Calculations on gold(111) (Fm-3m)/SrCaGe(100) (Pnma) with r²SCAN+rVV10 yield a shortest distance across of 2.38 Å and an interface dipole of 2.93 eV.
With r²SCAN+rVV10, we obtain for V2B3(111) (Cmcm)/tin diselenide (0001) (P-3m1) a shortest distance across of 1.97 Å and an interface dipole of -0.477 eV.
With r²SCAN+rVV10, we obtain for indium antimonide (110) (F-43m)/BaAu2P4(001) (Fddd) a shortest distance across of 2.55 Å.
With r²SCAN+rVV10, we obtain for Ti2GaC(0001) (P63/mmc)/boron arsenide (110) (F-43m) a shortest distance across of 2.20 Å and an interface dipole of -0.0329 eV.
Calculations on carbon(111) (Fd-3m)/Mg3P2O8(011) (P21/c) with r²SCAN+rVV10 yield a shortest distance across of 1.42 Å.
With r²SCAN+rVV10, we obtain for zirconium(10-11) (P63/mmc)/germanium dioxide (110) (P42/mnm), coincidence cell 3 a shortest distance across of 2.07 Å and an interface dipole of -1.34 eV.
Calculations on platinum(100) (Fm-3m)/scandium(III) sulfide (111) (Fddd) with r²SCAN+rVV10 yield a shortest distance across of 2.29 Å and an interface dipole of 0.303 eV.
Calculations on tantalum oxynitride (100) (P21/c)/calcium pyrotantalate (100) (Fd-3m) with r²SCAN+rVV10 yield a shortest distance across of 1.92 Å and an interface dipole of -0.337 eV.
With r²SCAN+rVV10, we obtain for palladium(111) (Fm-3m)/AlInN2(010) (Pmc21) [wurtzite (10-10)], coincidence cell 2 a shortest distance across of 2.11 Å and an interface dipole of 0.634 eV.
With r²SCAN+rVV10, we obtain for LaCu2(10-11) (P6/mmm)/indium phosphate (011) (Cmcm) a shortest distance across of 2.26 Å and an interface dipole of -2.49 eV.
With r²SCAN+rVV10, we obtain for aluminum(111) (Fm-3m)/rubidium oxide (111) (Fm-3m) a shortest distance across of 3.88 Å and an interface dipole of 2.44 eV.
Calculations on zirconium silicate (110) (I41/amd)/silica(101) (I-42d) with r²SCAN+rVV10 yield a shortest distance across of 1.68 Å.